First-principles data

Ba1 Hf1 N2 (space group P4/nmm), bands: hse06, direction: fastest, kelvin: 300, field: 100, length: 50, screening: 0.0295 / ensemble Monte Carlo (on r2SCAN's valleys corrected by HSE06, with an input set by hand) (remark: with an input chosen by hand) / mean velocity of electrons over their first 50 nm at 100 kV/cm: 1.74 10⁷ cm/s / electron mobility along the field by Monte Carlo: 490 cm²/(V s)
As1 Sb3 Te6 (space group Cm) / r2SCAN+D4 with independent particles and HSE06's gap, where absorption reaches 1 per μm / photon energy at which absorption reaches 1 per μm: 0.62 eV
Ba3Ge2As4 (space group P21/c) / r2SCAN+rVV10 / static permittivity: 19.0
Al2 O7 Ra4 (space group P2<sub>1</sub>/c) / HSE06 hybrid DFT / computed band gap: 4.65 eV
Mg3NiO4 (space group Pm-3m), temperature: 300 / HSE06 hybrid DFT / share of the heat-carrying phonons' scattering that is by four-phonon collisions at 300 K by the Boltzmann equation in HSE06: 5.8 % / free path beyond which half of the heat is carried at 300 K by the Boltzmann equation in HSE06: 198.7 nm
As1 Ca1 P2 (space group P-1), (010)-oriented surface / r2SCAN meta-GGA / surface energy: 0.46 J/m²
Ag2 In2 S3 Se1 (space group C2) / rev-vdW-DF2 / volume: 25.5 Å³ per atom
Cu2 Fe1 Na3 O6 (space group C2/m) / r2SCAN+U (remark: the magnetic order is undecided) / largest atomic moment: 2.93 μB / magnetisation: 0.46 T / lead of parallel spins over the best other order: 0.0 meV per magnetic atom
La3Mg7In4 (space group Immm) / r2SCAN+rVV10 / volume: 26.2 Å³ per atom
In3 S4 (space group C2/m) / r2SCAN meta-GGA / net moment: 0.00 μB per atom
In2 Sn1 Te1 (space group I-42d) / Boltzmann equation in r2SCAN+rVV10 / share of the lattice thermal conductivity that is tunnelling between modes at 300 K by the Boltzmann equation in r2SCAN: 2.47 % / ratio of the best direction's lattice thermal conductivity to the worst's at 300 K by the Boltzmann equation in r2SCAN: 1.13 / lattice thermal conductivity in its worst direction at 300 K by the Boltzmann equation in r2SCAN: 3.66 W/(m K) / mean width of the phonons, as a share of their frequency, at 300 K by the Boltzmann equation in r2SCAN: 2.02 % / mean lattice thermal conductivity in r2SCAN with dispersion forces at 300 K: 3.97 W/(m K)
Ca2Cu2Si3 (space group Cmcm) / r2SCAN meta-GGA / net moment: 0.00 μB per atom